Simulation summary

Within PET-OMAD-S (machine-learned potential), TaTiN (P31m) is found to have a volume per atom of 12.5 Å^3/atom. Nb3CrN4 (Imm2) (-1% biaxial strain in the (010) plane) was studied in CHGNet 0.3.0 (machine-learned potential), where its volume per atom equals 10.4 Å^3/atom.